Calculated properties

compound; space group; case; functional; remark; ω_max(Γ) [cm⁻¹]
MgTaNi2; P4/mmm; -; PET-OMAD-S (machine-learned potential); without LO-TO splitting; 271
Zn₄AsPN₆; Cm; +1% biaxial strain in the (010) plane; DFT (r2SCAN); without LO-TO splitting; 939
BaFeO₃ (barium iron oxide); Pm3̄m; -0.75% biaxial strain in the (001) plane; DFT (r2SCAN); without LO-TO splitting; 460
V₄C (vanadium carbide); I4₁/amd; -; PET-OMAD-S (machine-learned potential); without LO-TO splitting; 712